Simulation summary

Ge(100)-(2×1), with one OH and one H on each dimer, and every OH on the same side of the row, etch step (*Ge)2(*GeH)Ge(OH) + HF(g) + HF(g) → (*Ge)2(*GeH)GeF + HF(g) + H2O(g) (HF replacing OH, with a second HF as the proton's relay), at the Ge that starts bonded to O at 1.80, Ge at 2.44, Ge at 2.45 and Ge at 2.52 Å, whose 1.80 Å bond breaks, 1.28 nm² cell
functional: transition-state theory on HSE06-D3(BJ)//r2SCAN+rVV10 with a CCSD(T) cluster correction
remark: r2SCAN+rVV10 missed its lab check on barriers; the products lie above the transition state
log10 of the rate constant in s⁻¹ for reaction from the adsorbed state at 25 °C: -1.1
log10 of the rate constant in s⁻¹ for reaction from the adsorbed state at 250 °C: 5.1
log10 of the rate constant in s⁻¹ for reaction from the adsorbed state at 600 °C: 8.4

α-cristobalite SiO2(101) with 4.9 single silanols per nm², reaction O-Co(iPr-amd)* + N2H4 → O-Co(NHNH2)* + HiPr-amd (co-reactant's ligand exchange; following O-H* + Co(iPr-amd)2 → O-Co(iPr-amd)* + HiPr-amd; the grafted Co is bonded to one O and one OH of the surface; iPr-amd = N,N'-diisopropylacetamidinato), 1.63 nm² cell
functional: transition-state theory on rev-vdW-DF2//r2SCAN+rVV10
remark: r2SCAN+rVV10 missed its lab check on barriers; the products lie above the transition state; the reference surface isn't in its lowest form; the reference surface relaxed to a lower form
log10 of the rate constant in s⁻¹ from the adsorbed state at 100 °C: 10.1
log10 of the rate constant in s⁻¹ from the adsorbed state at 200 °C: 10.7
log10 of the rate constant in s⁻¹ from the adsorbed state at 300 °C: 11.0
log10 of the rate constant in s⁻¹ from the adsorbed state at 400 °C: 11.3

β-Si<sub>3</sub>N<sub>4</sub>(0001) slab with 6.0 NH<sub>2</sub> and 6.0 NH surface sites per nm², reaction N-SiI3* + NH3 → N-SiI2(NH2)* + HI (co-reactant's ligand exchange; following N-H* + SiI4 → N-SiI3* + HI; the grafted Si is bonded to one NH of the surface), slab area 1.50 nm² per cell
functional: transition-state theory on rev-vdW-DF2//r2SCAN+rVV10
remark: r2SCAN+rVV10 missed its lab check on barriers
log10 of the rate constant (s⁻¹) for reaction from the adsorbed state at 300 °C: 8.5
log10 of the rate constant (s⁻¹) for reaction from the adsorbed state at 400 °C: 9.1

β2(2×4) reconstruction of otherwise bare GaAs(001), reaction C2H5* + H* → C2H6(g) (recombinative desorption) at a threefold atom at the trench's edge and the dimer atom that it bears (Ga-C2H5 and As-H), periodic surface cell, 2.55 nm²
functional: transition-state theory on ωB97M-V//r2SCAN+rVV10
remark: r2SCAN+rVV10 missed its lab check on barriers; a higher saddle may lie on the way; the surface rearranged as it relaxed
log10[k(400 °C)/s⁻¹]: -1.6
log10[k(550 °C)/s⁻¹]: 1.1
log10[k(700 °C)/s⁻¹]: 2.9

H-covered Si(001)-2×1, reaction GeH3SiH3(g) + H* → SiH3* + GeH4(g) (exchange with a surface group; the molecule's Si atom gives one of its own H atoms to the leaving group, and takes the surface's) at a surface Si atom, 2.36 nm² cell
functional: transition-state theory on rev-vdW-DF2//r2SCAN+rVV10
remark: not checked against measurements; a lower path may exist
log10 of the rate constant (s⁻¹) for reaction from the adsorbed state at 800 °C: 4.4
log10 of the rate constant (s⁻¹) for reaction from the adsorbed state at 1000 °C: 5.8

otherwise clean Si(111)-(2×2) with adatoms, reaction F* + H* → HF(g) (recombinative desorption) at an adatom and the nearest rest atom (Ge-F and Ge-H), periodic surface cell, 1.54 nm²
functional: transition-state theory on RPBE//r2SCAN+rVV10
remark: r2SCAN+rVV10 missed its lab check on barriers
log10[k(400 °C)/s⁻¹]: 0.1
log10[k(600 °C)/s⁻¹]: 3.1
log10[k(800 °C)/s⁻¹]: 5.1
log10[k(1000 °C)/s⁻¹]: 6.4

hydroxylated monoclinic-phase HfO<sub>2</sub>(-111) at 2.3 terminal plus 2.3 bridging OH per nm², reaction O-H* + SiH3Me → O-SiH2Me* + H2 (first ligand exchange), slab area 1.31 nm² per cell
functional: transition-state theory on HSE06-D3(BJ)//r2SCAN+rVV10
remark: r2SCAN+rVV10 missed its lab check on barriers
log10 of the rate constant (s⁻¹) for reaction from the adsorbed state at 300 °C: 5.9
log10 of the rate constant (s⁻¹) for reaction from the adsorbed state at 400 °C: 6.9

clean ZnO(10-10) (wurtzite), reaction MeOH → OMe* + H* (dissociative adsorption), periodic surface cell, 1.34 nm²
functional: transition-state theory on HSE06-D3(BJ)//r2SCAN+rVV10
remark: r2SCAN+rVV10 missed its lab check on barriers
log10 of the rate constant in s⁻¹ from the adsorbed state at 100 °C: 6.5
log10 of the rate constant in s⁻¹ from the adsorbed state at 200 °C: 8.0
log10 of the rate constant in s⁻¹ from the adsorbed state at 300 °C: 8.9
log10 of the rate constant in s⁻¹ from the adsorbed state at 400 °C: 9.6

InN(0001)-2×2, N adatom structure, H-covered, reaction AlCl3(g) + H* → AlCl2* + HCl(g) (exchange with a surface group; the molecule's Cl atom bonds to the surface group's H atom, and the rest of the molecule stays on the surface) at a surface N adatom, periodic surface cell, 1.30 nm²
functional: transition-state theory on r2SCAN+rVV10
remark: not checked against measurements; a lower path may exist; the products lie above the transition state; the saddle may be that of another motion
log10 of the rate constant in s⁻¹ from the adsorbed state at 400 °C: -9.4
log10 of the rate constant in s⁻¹ from the adsorbed state at 550 °C: -5.1
log10 of the rate constant in s⁻¹ from the adsorbed state at 700 °C: -2.2

clean cobalt (0001) surface, reaction WCl4* → WCl3* + Cl* (further dissociation; following WCl5 → WCl4* + Cl*; the grafted W is bonded to four Co of the surface), periodic surface cell, 0.84 nm²
functional: transition-state theory on rev-vdW-DF2//r2SCAN+rVV10
remark: not checked against measurements
log10[k(100 °C)/s⁻¹]: 10.0
log10[k(200 °C)/s⁻¹]: 10.6
log10[k(300 °C)/s⁻¹]: 11.0
log10[k(400 °C)/s⁻¹]: 11.3

hydroxylated α-Al<sub>2</sub>O<sub>3</sub>(0001) surface (15.3 bridging OH nm⁻²), reaction O-H* + Co(iPr-amd)2 → O-Co(iPr-amd)* + HiPr-amd (first ligand exchange; iPr-amd = N,N'-diisopropylacetamidinato), periodic surface cell, 1.37 nm²
functional: transition-state theory on rev-vdW-DF2//r2SCAN+rVV10
remark: r2SCAN+rVV10 missed its lab check on barriers; crowded by its periodic images; the products lie above the transition state
log10 of the rate constant in s⁻¹ from the adsorbed state at 100 °C: 5.9
log10 of the rate constant in s⁻¹ from the adsorbed state at 200 °C: 7.4
log10 of the rate constant in s⁻¹ from the adsorbed state at 300 °C: 8.3
log10 of the rate constant in s⁻¹ from the adsorbed state at 400 °C: 9.0

clean GaN(0001) with N adatoms, strained by −3.0% in its plane, reaction 2 N (adatoms) → N2(g) (desorption of a group V dimer) at two adatoms in neighbouring hollows (bare N and bare N), not counting the cost of moving one adatom there from the 2×2 pattern, 0.99 nm² cell
functional: transition-state theory on RPBE//r2SCAN+rVV10
remark: not checked against measurements; a spin crossing wasn't calculated; its electronic state is in doubt; the forward barrier counts from a state in which a bond has already changed
common logarithm of the rate constant in s⁻¹ for going from an intermediate over the barrier at 700 °C: -1.3
common logarithm of the rate constant in s⁻¹ for going from an intermediate over the barrier at 900 °C: 1.3
common logarithm of the rate constant in s⁻¹ for going from an intermediate over the barrier at 1100 °C: 3.2

clean AlN (10-10) facet, reaction GaCl3(g) → GaCl2* + Cl* (dissociative adsorption; GaCl2 goes to the N atom and Cl to the Al atom) at two top atoms that face each other across a trough (bare Al and bare N), periodic surface cell, 1.23 nm²
functional: transition-state theory on rev-vdW-DF2//r2SCAN+rVV10
remark: r2SCAN+rVV10 missed its lab check on barriers; other bonds change too
log10 of the rate constant in s⁻¹ from the adsorbed state at 1100 °C: 11.8
log10 of the rate constant in s⁻¹ from the adsorbed state at 1350 °C: 12.0
log10 of the rate constant in s⁻¹ from the adsorbed state at 1600 °C: 12.1

RuAl(110) with 4.0 F per nm² on its terrace, etch step *RuF3 + *F → RuF4(g) (the Ru is an adatom, and takes F from the terrace), 1.00 nm^2 surface supercell
functional: transition-state theory on r2SCAN+rVV10
remark: not checked against measurements; r2SCAN+rVV10's magnetism here may be an artefact; the products lie above the transition state
lg(k/s⁻¹) for passage over the barrier at 25 °C: -5.9
lg(k/s⁻¹) for passage over the barrier at 250 °C: 2.1
lg(k/s⁻¹) for passage over the barrier at 600 °C: 6.3